Computed values

crystal & space group & case & theory & remark & ¹⁷O isotropic hyperfine coupling constant [MHz] & ¹⁷O dipolar hyperfine coupling T (A∥ = a_iso + 2T) [MHz] & ¹⁷O quadrupole coupling constant [MHz] & local spin population from Voronoi analysis [electrons] \\
\hline
corundum (alumina) & - & Ir interstitial, charge -2, spin 1/2, about C1 symmetry, nucleus: O with 4 Al at 1.88 to 2.02 Å, 2.51 Å from the atom with the most spin & DD-PBE0 on HSE06 geometries & a lower, rearranged state exists & -125 & -13.6 & 1.77 & 0.107 \\
monoclinic zirconia & #14 & substitutional Ge on the Zr site paired with substitutional La on the Zr site, charge 0, spin 1/2, about C1 symmetry, nucleus: O with 3 Zr at 2.06 to 2.14 Å, 2.7 Å from the atom with the most spin & DD-PBE0 on HSE06 geometries & a lower, rearranged state exists & -4.65 & -3.85 & -0.56 & 0.021 \\
m-hafnium oxide & - & substitutional Lu on the Hf site paired with substitutional Lu on the Hf site, charge -1, spin 1/2, about C1 symmetry, nucleus: O with 2 Hf at 2.00 to 2.09 Å and 1 Lu at 2.16 Å, 2.81 Å from the atom with the most spin & PBEsol on HSE06 geometries & this charge is never the stable one & -4.63 & -7.66 & 1.14 & 0.048 \\